Relaxed structures from a DFT study of N on O's site near the interface of amorphous HfO2 on amorphous InGa3Zn2O8

They can include metastable forms and reference structures, such as a clean host or a free molecule. Learned potentials proposed many of the starting structures, and made any amorphous part.

A periodic cell (Ga60Hf80In20NO319Zn40, charge +3), relaxed in HSE06:
520
Lattice="11 11 0 -11 11 0 0 0 25.96" pbc="T T T"
O 6.294 8.365 0.001
Ga 0.827 4.847 0.148
Ga 0.823 15.925 0.158
O 0.586 1.337 0.389
O 0.6 12.441 0.486
Ga -9.229 9.399 0.551
Ga 1.777 9.36 0.576
O 4.506 5.747 0.725
O 4.343 10.938 0.659
O -6.709 11.009 0.654
O 4.45 16.759 0.743
O 0.524 19.068 0.769
O -0.752 5.845 0.916
O 0.421 8.126 0.875
O 3.411 8.447 0.912
O -7.596 8.488 0.905
Zn 4.797 12.851 0.943
O -0.781 16.881 0.946
Zn -6.264 12.909 0.991
In -1.294 2.456 1.089
In -1.313 13.429 1.066
O -3.28 9.955 1.295
O 7.664 9.981 1.301
O 1.792 5.524 1.631
O 1.78 16.597 1.638
O -3.863 5.845 1.685
Zn -3.953 7.98 1.744
Zn -3.732 11.832 1.706
Zn 7.269 11.857 1.732
O -3.808 16.86 1.705
Zn 7.083 7.956 1.785
In -1.22 9.795 1.829
In 9.732 9.85 1.853
O -10.041 10.372 1.948
O 1.03 10.388 1.954
Zn 5.668 15.57 2.02
Ga -6.511 9.786 2.07
Ga 4.488 9.769 2.125
Ga -9.65 12.297 2.135
O 3.181 12.982 2.113
O 6.193 13.618 2.142
Zn -5.321 15.595 2.068
Ga 1.407 12.31 2.199
O -7.899 13.027 2.169
O -4.821 13.63 2.155
Ga 0.476 6.768 2.253
Zn 2.653 14.864 2.306
Ga 0.423 17.829 2.257
O -1.942 18.841 2.344
O 0.532 3.027 2.375
In 3.44 6.767 2.434
O -2.033 7.756 2.351
In 3.4 17.832 2.421
Ga -2.16 5.63 2.525
O -1.654 11.862 2.472
O 9.3 11.881 2.485
O -2.122 14.682 2.523
Ga -2.096 16.552 2.526
O -2.129 3.739 2.564
O 0.804 14.134 2.585
Zn 2.55 3.848 2.654
O -5.776 8.096 2.805
O 5.206 8.071 2.875
O -5.237 11.047 2.971
O 5.754 11.052 3.038
O 1.692 7.838 3.153
O 1.629 18.889 3.152
O 4.171 4.897 3.342
O 4.1 15.819 3.288
O -7.694 10.177 3.438
O -0.461 5.805 3.535
O 3.315 10.19 3.481
Zn -3.499 13.903 3.614
Zn 7.503 13.882 3.63
O -0.417 16.779 3.552
Ga -9.53 9.691 3.728
Ga 1.487 9.652 3.718
Zn -6.982 12.013 3.679
Zn 4.06 12.051 3.682
Ga 0.064 4.06 3.858
O -0.736 9.629 3.981
O -0.77 20.671 4.038
O 1.138 11.737 4.087
O -9.872 11.756 4.085
Ga 0.332 15.164 4.051
O -2.845 17.079 4.244
O -2.872 6.026 4.311
O 1.805 4.27 4.518
In -1.978 7.928 4.479
Ga -4.289 10.604 4.454
Ga 6.687 10.631 4.538
In -0.949 11.806 4.495
In 10.033 11.789 4.522
In -1.981 18.963 4.5
Ga -5.571 7.842 4.661
Ga 5.426 7.833 4.731
O -3.936 8.841 4.692
O 7.061 8.869 4.73
O 3.545 17.961 4.691
O 3.475 6.89 4.864
O -0.84 2.944 5.016
O -3.012 11.92 4.954
O 7.958 11.968 4.957
Ga 3.365 5.036 5.1
O -0.677 13.978 5.064
O 6.516 14.54 5.116
O -4.346 14.606 5.145
O 1.791 15.692 5.123
Ga 3.615 16.102 5.074
O 3.627 13.035 5.227
O -7.323 12.964 5.256
Ga -3.829 5.157 5.56
O 1.586 9.328 5.589
Ga -3.72 16.246 5.578
O 1.595 20.301 5.578
O -5.23 6.336 5.67
O 5.915 6.431 5.781
O -5.192 11.169 5.956
In 1.91 12.184 5.993
In -9.104 12.272 6.005
Ga 2.768 19.012 5.992
Ga 2.698 8.001 6.083
O 5.84 11.18 6.089
Zn -5.944 13.944 6.121
Zn 4.982 13.879 6.239
O -6.446 8.659 6.3
O -1.318 7.867 6.439
O 4.506 8.665 6.353
O -1.238 18.818 6.453
O -0.221 0.308 6.582
Zn -0.055 9.302 6.635
O -0.238 11.326 6.556
Ga -3.652 12.021 6.741
Zn -0.018 20.302 6.654
Ga -0.63 3.35 6.783
O 3.953 4.505 6.761
Ga 7.418 12.135 6.769
Ga -0.533 14.302 6.854
O 3.899 15.557 6.896
Ga -6.339 10.335 7.101
Zn 1.739 16.19 7.087
Ga 4.719 10.293 7.216
O -2.803 16.196 7.209
O 1.002 2.659 7.278
O -0.608 5.096 7.265
O -3.178 5.186 7.305
O 1.134 13.601 7.321
Zn -5.367 7.205 7.376
Zn 5.439 7.185 7.447
O -8.048 10.98 7.368
O 3.038 11.038 7.39
O -0.154 15.995 7.438
O -4.724 13.273 7.533
O 2.127 18.132 7.462
O -1.977 2.272 7.586
Ga -1.962 6.604 7.614
O 1.945 7.333 7.619
O -1.91 13.348 7.644
O 6.266 13.311 7.615
Ga -1.385 17.379 7.568
O 8.265 10.704 7.711
O -2.755 10.756 7.793
Zn 0.829 5.813 8.178
O -3.627 7.641 8.206
Ga -1.141 11.623 8.179
Ga 9.869 11.562 8.207
O 7.06 7.621 8.454
O 0.343 9.745 8.626
O -5.293 10.32 8.595
In -3.409 14.673 8.553
In -3.336 3.598 8.699
Ga 4.018 4.612 8.667
Ga 7.443 9.377 8.732
O 0.282 20.741 8.694
Ga -3.601 9.397 8.839
O 5.757 10.242 8.768
Ga 2.119 10.285 8.809
O 4.373 6.582 8.941
O -6.413 6.653 8.882
Ga -8.909 10.284 8.86
Ga 4.246 15.643 8.891
Zn 1.661 2.6 9.012
Zn 1.866 13.489 9.024
O -7.348 13.812 9.119
O -0.86 6.866 9.2
Zn -5.545 12.626 9.194
O 3.833 13.813 9.194
O -5.171 15.57 9.195
O 3.417 9.104 9.318
Zn 5.425 12.548 9.269
O -1.053 17.99 9.295
Ga 2.739 18.253 9.257
Ga 2.716 7.333 9.37
O 2.211 5.351 9.519
O -7.651 9.083 9.453
O 2.533 16.353 9.559
O 6.026 15.611 9.686
O -9.109 11.73 9.936
In 6.302 6.431 10.049
Ga -0.321 8.62 9.987
O 1.981 11.644 9.987
O 9.817 11.912 10.04
O -1.069 11.972 9.994
O -2.08 9.334 10.108
O 8.729 9.338 10.136
O 7.128 13.062 10.127
O -3.785 13.209 10.062
Ga -0.402 19.643 10.116
In -4.705 6.661 10.216
O -2.873 16.023 10.424
O -2.16 4.159 10.472
O -4.601 8.838 10.485
Ga -6.217 9.839 10.534
O 1.295 18.723 10.508
O 1.316 7.783 10.572
Ga 4.69 9.806 10.56
O 0.955 3.081 10.735
Ga -1.475 5.869 10.698
O -6.176 11.668 10.711
O 4.808 11.605 10.835
O 1.327 13.977 10.819
Ga -1.323 16.919 10.767
O 6.185 8.6 11.012
Ga -2.669 12.036 10.954
Zn 0.442 0.486 11.132
Zn 0.466 11.297 11.073
Ga 8.261 11.985 11.053
In -7.718 12.917 11.145
O -2.869 6.883 11.192
Ga 1.957 15.747 11.245
Ga 1.734 4.713 11.324
In 3.298 12.928 11.298
O 3.413 3.945 11.648
Ga -3.068 8.866 11.647
Zn 7.191 14.543 11.558
Zn -3.626 14.599 11.602
O 0.054 16.026 11.569
O -0.033 5.361 11.713
Ga 7.808 9.063 11.712
O 5.345 6.294 11.849
O 0.06 9.5 11.845
O 3.589 14.962 11.762
O 0.166 20.61 11.839
O -5.892 6.645 11.925
In -0.778 3.168 12.096
O 3.821 9.143 12.081
N -1.355 18.345 12.065
O -3.348 10.828 12.173
In -0.453 13.988 12.172
O -6.624 9.315 12.262
O 7.6 10.752 12.312
O -2.384 13.267 12.308
Ga 1.327 19.026 12.344
Ga 1.198 8.013 12.487
O 8.308 13.13 12.535
Ga 4.655 4.816 12.569
Ga 4.747 16.035 12.59
O -0.071 1.291 12.824
Zn 5.186 7.96 12.752
O 0.109 12.079 12.817
O 2.127 17.241 12.771
O -2.567 18.643 12.765
O 2.158 6.336 12.875
O -8.245 11.933 12.879
O -4.896 14.769 12.947
O -0.372 18.257 13.042
Zn -5.341 8.116 13.136
O 2.947 11.944 13.063
O 6.267 15.13 13.059
O 1.24 3.715 13.321
O -3.429 8.378 13.346
O -0.394 7.412 13.444
Zn -0.603 10.312 13.482
O 1.271 14.532 13.475
Zn -0.566 21.417 13.48
Zn 3.418 10.124 13.626
Zn -7.573 10.229 13.56
O -1.314 4.245 13.846
O -1.262 15.235 13.772
Hf 0.414 16.371 13.839
Hf 0.267 5.533 13.903
O 2.06 19.543 14.01
Hf 1.529 1.928 14.092
Hf -3.662 11.683 14.116
O 2.048 8.566 14.163
Hf 7.397 11.915 14.171
Hf 1.555 12.695 14.244
O 4.371 5.17 14.407
O 4.309 16.23 14.433
Zn -2.08 7.546 14.48
Hf 3.197 6.865 14.739
O 4.982 7.96 14.682
O -2.061 10.632 14.705
O 8.932 10.744 14.701
Zn -2.473 17.69 14.721
Hf 3.219 17.932 14.717
O -5.305 12.935 14.793
O 5.687 13.069 14.796
O -6.051 7.929 14.945
Hf -5.132 14.947 15.025
O -10.42 10.849 15.052
O 0.57 10.865 15.146
Hf 5.78 15.06 15.113
O 6.101 10.636 15.234
O -4.851 10.539 15.261
O -2.608 13.074 15.283
O -3.498 16.045 15.299
O 1.689 5.632 15.408
O 8.444 13.178 15.399
O 1.725 16.645 15.366
O -7.681 10.489 15.464
O 3.315 10.535 15.517
O -8.021 13.333 15.506
O -0.81 16.883 15.537
O 2.922 13.352 15.606
O 0.334 2.27 15.717
O -3.642 5.094 15.689
O -0.87 5.94 15.667
O 0.134 13.317 15.675
Hf -1.663 14.899 15.79
Hf -1.825 4.115 15.868
O 7.928 7.953 15.997
O -2.984 7.918 16.135
Hf -1.126 11.809 16.113
Hf 9.949 11.872 16.11
Hf 4.564 11.978 16.138
Hf 1.584 9.413 16.189
Hf -9.424 9.472 16.151
Hf -6.432 11.908 16.162
Hf -4.812 8.797 16.444
Hf 6.133 8.864 16.37
O 2.778 7.682 16.602
O 2.711 18.671 16.586
O 0.01 19.092 16.652
O 0.026 8.109 16.759
O -5.421 14.976 17.017
Hf 1.823 2.991 17.142
O -0.034 4.103 17.124
Hf 0.687 6.176 17.126
O 5.412 14.959 17.095
O 0.015 15.149 17.11
Hf 0.736 17.229 17.075
Hf 1.801 14.004 17.214
O 5.489 7.151 17.425
O -0.934 10.389 17.538
O 10.152 10.37 17.45
O -5.497 7.157 17.566
O -5.031 12.19 17.609
O 5.896 12.182 17.624
O -2.53 15.346 17.571
Hf -1.862 19.509 17.648
O -2.544 4.237 17.776
Hf -1.861 8.472 17.781
O -6.081 9.714 17.849
O 7.478 9.693 17.8
O -1.519 12.894 17.847
O -1.467 1.789 17.907
Hf -4.139 5.564 17.876
O -3.53 9.639 17.931
O 4.956 9.663 17.922
O -8.833 10.112 17.869
O 2.187 10.091 17.9
O -7.459 12.903 17.878
Hf -4.161 16.617 17.851
O 2.196 4.821 18.025
O 3.46 12.894 17.954
O 2.214 15.83 18.033
Hf -7.298 8.07 18.436
O 1.095 1.76 18.513
Hf 3.681 8.064 18.462
O 0.982 12.735 18.528
O -2.752 17.899 18.611
O -2.756 6.816 18.7
Hf -5.694 13.833 18.796
Hf 5.242 13.81 18.843
Hf -0.981 14.706 18.906
O -0.245 16.805 18.889
Hf -0.931 3.598 18.954
O -0.238 5.737 18.953
O 1.663 7.493 18.994
O 1.673 18.516 18.954
Hf -4.568 10.94 19.216
Hf 6.375 10.904 19.201
Hf -0.913 11.492 19.242
Hf 10.055 11.339 19.255
Hf -8.301 11.509 19.304
Hf 2.644 11.487 19.354
O -4.924 15.787 19.435
O 6.134 15.683 19.517
O -0.861 19.504 19.472
O -0.869 8.381 19.575
O 3.856 6.445 19.669
O 3.84 17.442 19.679
O -4.064 13.116 19.793
O 6.882 13.052 19.806
Hf 1.778 5.598 19.941
Hf 1.771 16.637 19.924
O -6.344 11.932 19.965
O 4.591 11.919 20.008
O -7.724 9.412 20.065
O 3.248 9.413 20.098
O -2.614 10.823 20.104
O 8.314 10.762 20.068
O -10.198 10.794 20.166
O 0.75 10.763 20.161
O -2.221 15.596 20.18
O 0.756 3.857 20.328
O -2.108 4.482 20.342
O 0.693 14.921 20.304
O -1.071 1.999 20.438
O -6.779 14.438 20.429
Hf -1.547 17.557 20.408
Hf -1.541 6.482 20.484
Hf 0.941 8.755 20.528
O -1.169 13.148 20.462
O 4.165 14.447 20.464
Hf 0.979 19.784 20.478
O -4.854 9.747 20.899
O 6.104 9.755 20.938
O -8.593 12.582 21.111
O 2.291 12.638 21.142
Hf 4.731 5.322 21.201
Hf 4.701 16.335 21.228
O 0.398 17.84 21.236
O 0.408 6.767 21.294
O -2.946 7.687 21.333
Hf -3.373 14.276 21.294
Hf 7.485 14.31 21.259
O -2.968 18.706 21.288
Hf 0.594 2.225 21.516
Hf 0.51 13.355 21.59
O 2.665 5.598 21.753
Hf -2.893 9.637 21.791
Hf 8.058 9.645 21.799
O 2.62 16.616 21.75
Hf -6.622 9.068 21.863
Hf 4.341 9.052 21.882
O -0.719 9.456 21.944
O -0.783 20.515 21.887
O -4.413 4.947 22.039
O -5.74 7.2 22.023
O 5.282 7.19 22.015
Hf -6.767 13.014 21.998
Hf 4.15 13.019 22.026
O -4.369 15.908 21.984
O 2.271 8.436 22.148
O 2.27 19.469 22.123
O -1.862 16.716 22.403
O -1.895 5.756 22.545
O -6.734 10.979 22.522
O 4.162 10.972 22.536
O -4.749 13.161 22.494
O 6.154 13.179 22.508
O -2.366 2.805 22.866
O -2.282 13.857 22.94
O -6.759 14.969 22.897
O 4.174 14.99 22.918
Hf -3.773 17.68 22.918
Hf -3.793 6.725 22.973
O 0.478 3.422 23.108
Hf 1.622 6.769 23.089
Hf 1.611 17.811 23.069
O 0.428 0.914 23.223
O 0.485 14.526 23.178
O 0.392 11.98 23.28
O -3.888 8.774 23.434
O 7.199 8.7 23.488
O -2.329 10.757 23.469
O 8.621 10.778 23.479
Hf -0.338 10.158 23.746
Hf -0.403 21.169 23.706
Hf -1.323 4.3 23.787
Hf -1.386 15.448 23.893
O 0.278 19.239 23.932
O 0.366 8.22 24.003
O -6.777 8.935 24.005
O 4.253 8.936 24.029
O -7.835 12.719 24.001
O 3.135 12.738 24.06
O 3.093 6.357 24.415
Hf -3.914 13.217 24.411
Hf 7.08 13.234 24.386
O 3.065 17.375 24.402
O 0.271 5.785 24.479
O -5.25 5.987 24.49
O 5.78 5.972 24.455
O 0.288 16.84 24.506
Hf -7.07 10.877 24.557
Hf 3.897 10.87 24.573
Hf 1.266 2.149 24.676
O -4.92 11.331 24.691
O 6.05 11.34 24.665
Hf 1.243 13.211 24.719
O -2.502 17.506 24.673
Hf 4.119 4.484 24.778
O -2.629 6.803 24.784
Hf 4.115 15.511 24.796
O -2.969 3.985 24.976
O 1.894 10.349 25.007
O -9.071 10.355 24.978
Hf -3.506 9.953 25.121
Hf 7.454 9.967 25.142
O -2.995 14.934 25.065
Hf -0.831 7.361 25.381
Hf -6.41 7.485 25.354
Hf 4.625 7.459 25.359
O -5.599 14.014 25.402
O 5.414 14.044 25.405
Hf -0.845 18.406 25.382
O -0.353 3.483 25.499
O 2.302 3.816 25.457
O -1.398 9.444 25.477
O -1.449 20.426 25.487
O -0.355 14.545 25.552
O 2.315 14.846 25.56
Zn -3.768 5.521 25.776
Zn -3.816 16.502 25.799
O -2.806 12.305 25.892
O 8.172 12.346 25.892
O -4.782 8.451 25.953
